Simulation summary

| crystal | space group | theory | theoretical band gap [eV] |
|---|---|---|---|
| hexagonal Sn₄MnTi | P6₂22, hexagonal | r2SCAN | 0.00 |